First-principles data

Ru interstitial in a-AlN, q = +2 e, Fermi level in mid-gap, arithmetic mean over the global-minimum sites of the cells | r2SCAN+rVV10 on r2SCAN geometries (remark: not checked against measurements; a learned potential made the glass) | solution energy (against bulk Ru): 3.94 eV | solution energy (against a free Ru atom): -2.73 eV